Computed values

An atomically thin sheet of Hg2PBr (space group R3m, no. 160) (1-layer slab) was studied in PBE+D3(BJ) (remark: doubtful), where its E_vac − E_F equals 4.90 eV.

An atomically thin sheet of TiSnSe4 (space group Pmn21, no. 31) (1-layer slab) was studied in rVV10, where its E_vac − E_F equals 5.87 eV.